First-principles data

crystal  symmetry  system  functional  remark  result
CH3 on Al-terminated NiAl(100)  -  -  rev-vdW-DF2  -  ΔE_ZPE,ads 0.13 eV; net Bader charge of the adsorbate -0.75 e; ΔΦ_ads at an area of 1.0 nm² per adsorbate 0.06 eV; highest harmonic vibrational frequency of the adsorbate 2991 cm^-1
reaction Ti(N(CH3)2)2* → Ti(CH3NCH2)(N(CH3)2)* + H* on Si/Ti-terminated Ti5Si3(0001)  -  -  harmonic transition-state theory on optB88-vdW//rev-vdW-DF2  the same calculation in rev-vdW-DF2 missed its lab check on barriers; the program warned about an electronic state  log10 of the rate constant of the forward reaction in s⁻¹ at 200 °C 13.0; log10 of the rate constant of the forward reaction in s⁻¹ at 300 °C 13.1; log10 of the rate constant of the forward reaction in s⁻¹ at 400 °C 13.1; log10 of the reverse rate constant in s⁻¹ at 300 °C, per site at unit coverages -2.1
prereaction complex for gas-phase formation of Ta(CH3S)F4 and HF from TaF5 and CH3SH by protonolysis  -  S = 0  ωB97X-D3(BJ)  -  d(Ta–F) for the bond broken by the reaction 1.89 Å; Ta-F Mayer bond order (bond broken by the reaction) 1.00; d(H–S) for the bond broken by the reaction 1.34 Å; H-S Mayer bond order (bond broken by the reaction) 0.95; Ta–S distance (bond formed in the reaction) 2.70 Å; Ta-S MBO (bond formed on reaction) 0.45
non-crystalline In–Ga–Zn oxide with [In]:[Ga]:[Zn] = 2:1:2  -  O atom (bonded to 2 In and 2 Ga at 1.89 to 2.48 Å), defect-free, melt-quenched sample 7  r2SCAN with semicore states  such values missed their lab check; a learned potential made the glass  ¹⁷O quadrupolar coupling constant C_Q 1.94 MHz
amorphous indium zinc oxide with an atomic In:Zn ratio of 5:1  -  O atom (neighbours In at 2.01 Å (which has 5 O), In at 2.02 Å (6 O), In at 2.08 Å (6 O); 2.73 Å from the defect) at interstitial H (charge -1; as H on metal; nearest metals In at 1.9 Å, In at 1.9 Å, In at 3.1 Å, In at 3.3 Å and Zn at 3.4 Å)  HSE06 ΔSCF on r2SCAN geometries  not checked against measurements; a learned potential made the glass; usually not the lowest form at this charge; without the cell's charged background, about 0.2 eV higher per unit of positive charge  O 1s XPS binding energy shift vs. the mean over O atoms in the defect-free film -0.66 eV
free-standing wz-AlN(10-10) (bulk space group P6_3mc, thickness of 6 cation layers)  -  unpassivated slab, 3×2 in-plane supercell, 1 La in place of Al per 92 Å², dopants in the outermost cation plane  r2SCAN on r2SCAN+rVV10 geometries  the same calculation in r2SCAN+rVV10 missed its lab check  relative energy of La at this site vs. the film center (negative if more stable here) -4.376 eV per La
perovskite SrHfO3 supercell of 8 formula units with 1 Hf replaced by Zn and 1 O removed  -  most stable arrangement identified, P1 cell fully relaxed at 0 GPa  r2SCAN+rVV10  not checked against measurements  maximum deviation of oxygen from its ideal crystallographic position 0.46 Å
low quartz (SiO2)  -  Zr–Hf complex (ZrSi–HfSi), charge -1, spin 1/2, about C1 symmetry, nucleus: Hf with 4 O at 1.92 to 1.95 Å, part of the defect, 3.06 Å from the atom with the most spin  r2SCAN on HSE06 geometries  a lower, rearranged state exists  Voronoi atomic spin population ρ 0.217 electrons
Si dangling bond (two C, one N back bonds) with the Si exchanged for P, near the nitrided SiO₂–4H-SiC(112̄0) interface  -  Δz = 0.7 Å into 4H-SiC from interface 1  r2SCAN meta-GGA  one site in one model; one charge is only metastable; the same calculation in HSE06 missed its lab check  position of the +2/+1 charge transition level relative to the valence-band maximum of 4H-SiC -0.54 eV; position of the 0/-1 charge transition level relative to the valence-band maximum of 4H-SiC 3.60 eV; position of the 0/-2 charge transition level relative to the valence-band maximum of 4H-SiC 3.43 eV; position of the -1/-2 charge transition level relative to the valence-band maximum of 4H-SiC 3.25 eV
borosilicate glass with an atomic ratio B:Si = 4:15 (modeled as Si30B8O72)  -  reaction B-O + H2 → B-H + H-O of one molecule with one B-O bond, one site chosen for a low-lying TS, bond length 1.37 Å, attacked B neighbors: 3 O, leaving O neighbors: 1 B + 1 Si, B–O–Si angle: 125°  PBE0-D3(BJ) on r2SCAN+rVV10 geometries  barely checked against measurements; the glass is a bond-switching model; probably about 0.2 eV too low, to judge by coupled cluster on molecules; the attacked bond doesn't fully break  E(TS) − E(free molecule) − E(empty glass) 1.80 eV; reaction barrier measured from the molecule's most stable state beside the bond 1.89 eV
wurtzite ZnO with germanium substituted on 4.17% of cation sites and a compensating cation-vacancy concentration of 4.17% of cation sites  -  zero external stress, single Zn44Ge2O48 SQS cell, concerted ferroelectric switching via layered hexagonal geometry  r2SCAN meta-GGA  the same calculation in r2SCAN+rVV10 missed its lab check; real films switch at far lower fields  Ec,int from the path's maximum slope, forward direction 16.3 MV/cm; intrinsic coercive field from max. dE/dP along the path, backward switching 16.3 MV/cm
GaAs  F-43m, #216  Ga-site Ti in the core of the 30° Ga-core Shockley partial, Burgers vector 1/6⟨112⟩, line along ⟨110⟩, glide plane (111), core structure: glide set, with its core atoms paired along the line, one defect per 16.0 Å of line  HSE06 on r2SCAN geometries  the same calculation in r2SCAN missed its lab check in Si  defect–dislocation binding energy for q = 0, positive for attraction 0.41 eV; defect–dislocation binding energy for q = +1, positive for attraction 0.54 eV
4H-SiC(000-1), with one H on each top C atom, after replacing 1.0 H per nm² by I  -  reaction H(surface) + 1/2 I2(g) → I(surface) + 1/2 H2(g), 0.98 nm² cell  rev-vdW-DF2//r2SCAN+rVV10  r2SCAN+rVV10 missed its lab check on metals; on the hexagonally stacked one of this polytype's two terraces  mean reaction energy between zero coverage and this coverage 0.18 eV
NH2/NH-terminated β-Si3N4(0001) (6.0 NH2 nm⁻², 6.0 NH nm⁻²)  -  band of the Si-Cl stretch of Cl bonded to Si (one mode per cell) at the reacting site after the step N-H* + SiMe3Cl → N-SiMe2Cl* + CH4, 1.5 nm² per periodic cell  DFT (PBEsol)  not checked against measurements; the product may have lower forms; less sure, as it couples to atoms that were held  infrared intensity I⊥ (per cell, field perpendicular to the surface plane) 9.6 km/mol
amorphous indium gallium oxide with an atomic In:Ga ratio of 2:1  -  O atom (bonded to 3 In; 3.03 Å from the defect) at an O vacancy holding one H (charge +1; as H on metal; the missing O was bonded to 4 In; nearest metals In at 2.0 Å, In at 2.2 Å, In at 2.3 Å, In at 2.6 Å and In at 3.6 Å)  HSE06 on r2SCAN geometries  such values missed their lab check; a learned potential made the glass  ¹⁷O quadrupolar coupling constant C_Q 5.73 MHz
hafnon (HfSiO4)  -  Sb on the Hf site (SbHf), total magnetization (μB): 0 for q = +1, 1 for q = 0  r2SCAN meta-GGA  one charge is never the lowest (negative U); from an extrapolated curve; such barriers missed their lab check, and real ones can be far lower  Eb,n (classical, CC diagram, q = +1 before capture) 0.91 eV
clean Ge(100)-p(2×2) with buckled dimers  -  S atom (in F2S; bonded to 2 F, and to Ge of the surface) of reacted SF4 (split into F2S (on Ge) and 2 × F (on Ge)), coverage 0.78 × 10¹⁴ cm⁻²  r2SCAN+rVV10  other products may be lower  S–F bond length 1.61 Å; adsorbate–surface S–Ge bond length 2.28 Å; vertical offset Δz from the highest non-H atom of the pre-adsorption surface 1.2 Å
Ru(0001)-(2×2) with 0.25 ML of O in hcp sites  -  O atom (bonded to C and Hf, and to Ru of the surface; one of 2 alike) of intact adsorbed Hf(OtBu)4, coverage 0.57 × 10¹⁴ cm⁻²  RPBE ΔSCF on r2SCAN+rVV10 geometries  not checked against measurements; a bond of the surface opens  core-level O 1s binding-energy shift (relative to O bonded to C and Hf in gaseous Hf(OtBu)4, after adding the adsorbate-free surface's work function) -0.76 eV
reaction Ni(acac)2(g) + 23 O3(g) → Ni(s) + 10 CO2(g) + 23 O2(g) + 7 H2O(g)  -  acac: acetylacetonate  ωB97M-V with measured sublimation enthalpies  this method missed its lab check  ΔH(298 K) of reaction -93.15 eV
gaseous W(vinyl)F5  -  name: pentafluoro(vinyl)tungsten  G0W0@ωB97X-D3(BJ)//ωB97X-D3(BJ)  not checked against measurements  binding energy of the occupied level numbered 13 from the HOMO, degenerate sets counted once 18.8 eV; binding energy of the occupied level numbered 14 from the HOMO, degenerate sets counted once 19.9 eV; binding energy of the occupied level numbered 15 from the HOMO, degenerate sets counted once 25.1 eV; binding energy of the occupied level numbered 16 from the HOMO, degenerate sets counted once 36.5 eV; binding energy of the occupied level numbered 17 from the HOMO, degenerate sets counted once 37.5 eV
fluorine in-diffusion at the N-terminated ε-TaN(10-11) surface  -  weakest-bound of 4 F adatoms per supercell (4.8 atoms/nm²), from its preferred subsurface site in the top 2.15 Å to its preferred site 2.15 to 4.3 Å below the surface, others still adsorbed  r2SCAN+rVV10 on rescaled rev-vdW-DF2 geometries  not checked against measurements; metastable, as a structure with a displaced host atom lies lower; the saddle leads to a state with a displaced host atom; not the effective barrier, as the route passes a lower minimum that would trap the atom  energy of the saddle point relative to the starting site, without zero-point energy 0.89 eV
(111)-oriented bixbyite In2O3 with a hydroxylated surface (bridging OH: 3.4 nm⁻²)  -  band of the rock of CH3 bonded to Si (mixed with the antisymmetric Si-C stretch of CH3 bonded to Si; the 3rd highest in wavenumber of 3 such; 2 modes per cell) at the reacting site after the step O-H* + SiMe3(NMe2) → O-SiMe3* + HNMe2, 1.8 nm² per periodic cell  rev-vdW-DF2  such values missed their lab check in r2SCAN+rVV10; the product may have lower forms  intensity-weighted mean harmonic frequency 656 cm^-1
S on O's site near the interface of amorphous HfO2 on monolayer MoS2  -  1.4 Å into the amorphous HfO2 from interface 2, at a site bonded to 3 Hf  HSE06+D3(BJ)  one site in one model; a metastable level; a nearby site is lower; a lower state of another sort isn't counted; includes a wider rearrangement of the stack; its depth differs with its charge; this method missed its lab check  trap level Et(+4/+3) measured from EV of the MoS2 monolayer 1.10 eV; (+4/+3) transition level below the conduction band minimum of monolayer MoS2 1.02 eV; E(+4/+3) − EV, with EV of amorphous HfO2 2.00 eV; EC − Et (+4/+3, a-HfO2) 3.55 eV
amorphous gallium zinc oxide with an atomic Ga:Zn ratio of 2:1  -  Ga atom (with a share of the trapped electrons; neighbours O at 1.84, 1.92 and 1.99 Å; nearest metal Ga at 2.52 Å; 3.95 Å from the defect) at interstitial H (charge -1; as a hydroxyl; nearest metals Ga at 2.4 Å, Ga at 2.5 Å, Ga at 2.6 Å, Ga at 2.8 Å and Zn at 3.0 Å)  r2SCAN meta-GGA  such values missed their lab check; a learned potential made the glass; metals trap two of the electrons; includes a lasting rearrangement of the glass  gallium-71 quadrupolar coupling C_Q -29.6 MHz; electric field gradient asymmetry parameter 0.74
Ca-Zr co-doped h-BN-like GaN (8.33% Ca, 8.33% Zr of cation sites), constrained to be planar  -  Ga40Ca4Zr4N48 SQS supercell, one configuration, coherent with wurtzite (0001) at 0% biaxial strain  DFT (PBEsol)  not checked against measurements  lattice parameter a 3.269 Å; cell parameter c 5.008 Å
single K atom on free-standing monolayer 1H-MoSe2 with a V_MoSe3 vacancy complex (one Mo and three neighbouring Se, cut from the upper face)  -  landing site when arriving from above  r2SCAN+rVV10  this method missed its lab check  signed height from the midplane of the layer, positive above 3.05 Å
rutile SnO2  -  Mn on the Sn site (MnSn), total magnetization (μB): 3 for q = 0, 4 for q = -1  HISS  this method missed its lab check  (0/1−) charge transition level above the VBM 2.53 eV; (0/1−) charge transition level below the CBM 1.52 eV
ordered Hf0.5Zr0.5O2  Pc, #7  vacancy–La complex (VO–LaHf), polar orthorhombic phase, alternating Hf/Zr (001) layers, charge state -1, O site coordinated by 2 Hf (2.04–2.13 Å) and 1 Zr (2.17 Å)  r2SCAN meta-GGA  such values missed their lab check, which had only other elements  initial-state Zr 3d core-level binding energy shift relative to the pristine crystal for an atom 2.8 Å from the defect center -0.74 eV; initial-state Zr 3d core-level binding energy shift relative to the pristine crystal for an atom 3.4 Å from the defect center -0.29 eV
Al  Fm-3m, #225  Br bound to a monovacancy, Br adjacent to 12 Al, relative to the vacancy-free host and Br2 gas  RPBE on rescaled r2SCAN geometries  not checked against measurements  dissolution energy neglecting zero-point vibrations 2.12 eV; solution energy including r2SCAN zero-point energy 2.13 eV
Si  -  Cr–In complex (Cr_i–In_Si), most stable geometry for each charge state  DD-r2SCAN  -  (1+/0) charge transition level above the VBM 0.33 eV; ∂(ε(+1/0) − E_VBM)/∂P 2 meV/GPa; pressure dependence of the (+1/0) level depth below EC, d(EC − ET)/dP -19 meV/GPa
polar orthorhombic HfO2  Pca21, #29  Ti on the Hf site (TiHf), charge +2, spin 1, about C1 symmetry, nucleus: Hf with 7 O at 2.09 to 2.21 Å, 2.17 Å from the atom with the most spin  PBEsol on HSE06 geometries  hardly checked against measurements for such a metal; a lower, rearranged state exists; the electron may be partly the host's own; the isotropic part lacks core polarization  isotropic hyperfine coupling constant of ¹⁷⁷Hf -7.33 MHz; axial part (A∥ − A_iso)/2 of the ¹⁷⁷Hf hyperfine tensor -0.28 MHz
aqueous-phase scission of the titanium–oxygen bond in Ti(OH)3-OTi(OH)3 (a molecular model for TiO2) by the F⁻ ion  -  without additional explicit water molecules, etchant 1 mol L⁻¹, route in which the metal binds the incoming group first  LC-ωPBE-D3(BJ)/SMD//B3LYP-D4  this method missed its lab check; includes the metal's uptake of water; the metal may hold too few waters; with so few waters the separated reactants lie too high, so the etchant seems too reactive; forms with a further bridge, which can be much lower, were left out  free energy of the pre-reaction complex with respect to the isolated reactants at 25 °C -66.2 kJ mol⁻¹; ΔG of TS1 for Ti-F bond formation at 25 °C with respect to the separate reactants -45.5 kJ mol⁻¹; relative free energy of the pre-cleavage intermediate carrying a new non-aqua ligand on the metal (25 °C, sum of isolated reactants set to zero) -87.4 kJ mol⁻¹; Gibbs free energy of TS2 (Ti–O bond cleavage) relative to the separated reactants at 25 °C -40.2 kJ mol⁻¹; Gibbs energy ΔG of the post-reactive complex relative to the reactants at infinite separation (25 °C) -61.7 kJ mol⁻¹